B2 CuY, neutral Cu antisite on the Y site, supercell of 32 atoms, under yttrium-rich conditions by PBE (remark: doubtful: it includes the strain energy of another functional's geometry) => defect formation energy 1.86 eV
Mn2SSe (R-3m, rhombohedral), neutral S vacancy, 28-atom cell, μi = μi(pure element) by PBEsol => defect formation energy 3.33 eV
B3N2P (P3m1, trigonal), neutral P vacancy, 24-atom cell, μi = μi(pure element) by r2SCAN => defect formation energy 2.47 eV
AlIn2ScO6 (R3, rhombohedral), neutral Al antisite on the Sc site, 40-atom cell, μi = μi(pure element) by LDA (remark: doubtful: it includes the strain energy of another functional's geometry) => defect formation energy 1.88 eV
Lu2AlGaB8 (Amm2), neutral Ga-on-Lu antisite, 24-atom cell, from the pure elements by r2SCAN+SOC (remark: doubtful: it includes the strain energy of another functional's geometry) => defect formation energy 5.21 eV
Ga2InN3 (P63mc, hexagonal), neutral In vacancy, 36-atom cell, μi = μi(pure element) by PBE => defect formation energy 5.42 eV
GeSi2N4 (P21/m), neutral Si vacancy (site 1 of 2), 28-atom cell, from the pure elements by PBEsol => defect formation energy 11.90 eV
CdKSb (P4/nmm, tetragonal), neutral K vacancy, 24-atom cell, μi = μi(pure element) by SevenNet-0+D3(BJ) (machine-learned potential) => defect formation energy 1.59 eV
NbTaAl2N4O2 (P1, triclinic), neutral O vacancy (next to 1 Al and 1 Ta), 30-atom cell, μi = μi(pure element) by MACE-MPA-0 (machine-learned potential) => defect formation energy 6.26 eV
Ti3LaSi4 (Pm, monoclinic), neutral Si vacancy (site 3 of 4), 32-atom cell, μi = μi(pure element) by PBEsol (remark: doubtful: it includes the strain energy of another functional's geometry) => defect formation energy 2.99 eV
NbZrF6 (Fm-3m, cubic), neutral Zr vacancy, 32-atom cell, μi = μi(pure element) by r2SCAN (remark: doubtful) => defect formation energy 0.29 eV
Zn2Mg3S5 (I4/mmm, tetragonal), neutral S vacancy (next to 5 Mg and 1 Zn), 50-atom cell, μi = μi(pure element) by PBE (remark: doubtful: it includes the strain energy of another functional's geometry) => defect formation energy 3.48 eV
NiCo3Si4 (R3, rhombohedral), neutral Ni vacancy, 32-atom cell, μi = μi(pure element) by SevenNet-0 (machine-learned potential) => defect formation energy 0.99 eV
Pt7Cu (Fm-3m), neutral N interstitial, 32-atom cell, Pt-rich by PET-OMAD-S (machine-learned potential) => defect formation energy 2.26 eV
2H-MoS2, neutral interstitial S, (0001) biaxial strain ε = +0.75%, 24-atom cell, Mo-rich limit by MACE-MPA-0+D3(BJ) (machine-learned potential) => defect formation energy 3.51 eV
Y2TaNbO8 (C2), neutral O vacancy (site 1 of 4), 24-atom cell, from the pure elements by SevenNet-l3i5 (machine-learned potential) => defect formation energy 6.12 eV
TiZrH4 (C2/m, monoclinic), neutral C interstitial defect, 24-atom cell, μi = μi(pure element) by WC (remark: doubtful: it includes the strain energy of another functional's geometry) => defect formation energy 1.40 eV
cubic ZrN, neutral H interstitial defect, supercell of 54 atoms, under zirconium-rich conditions by RPBE (remark: doubtful: it includes the strain energy of another functional's geometry) => defect formation energy 1.66 eV
Ru2SrBaO6 (Amm2, orthorhombic), neutral O vacancy (site 3 of 4), 30-atom cell, μi = μi(pure element) by MACE-MPA-0 (machine-learned potential) => defect formation energy 3.55 eV
wurtzite ZnO (P63mc, hexagonal), neutral H interstitial defect, supercell of 36 atoms, under oxygen-rich conditions by revPBE (remark: doubtful: it includes the strain energy of another functional's geometry) => defect formation energy 1.78 eV
MgCdIn4O8 (F-43m), neutral O vacancy (next to 1 Cd and 3 In), 28-atom cell, from the pure elements by r2SCAN (remark: doubtful: it includes the strain energy of another functional's geometry) => defect formation energy 4.04 eV
GaInAs2 (R3m, rhombohedral), neutral As vacancy (next to 4 In), 32-atom cell, μi = μi(pure element) by PW91 (remark: doubtful: it includes the strain energy of another functional's geometry) => defect formation energy 2.07 eV
Ti2HfCN2 (I4/mmm), neutral Hf-on-Ti antisite, 30-atom cell, from the pure elements by PBE => defect formation energy -0.33 eV
Ni4SiGe3 (Pm, monoclinic), neutral Ni vacancy (site 4 of 4), 32-atom cell, μi = μi(pure element) by r2SCAN (remark: doubtful: it includes the strain energy of another functional's geometry) => defect formation energy 1.30 eV